* the reaction HCOOH* → CHOH* + O* on Ru(10-15) precovered with 1.2 dmpd per nm², 1.69 nm² cell, dmpd: 2,4-dimethylpentadienyl: harmonic transition-state theory on RPBE//rev-vdW-DF2 (remark: any barrier to entering the layer is left out) log10 of the probability of reaction per impinging gas molecule at 300 °C, provided the layer does not block it -7.4